α-Al$_2$O$_3$ (R$\bar{3}$c), Ge-C pair (Ge$_\text{Al}$–C$_\text{Al}$), most stable configuration of each charge state by HSE06 (remark: the supercell may bias an open shell's anisotropy; a charge isn't stable at this strain; not checked against measurements) -> strain-induced shift in formation energy under +2% in-plane biaxial strain on (001), q = +1, E$_F$ = E$_{VBM}$ 376 meV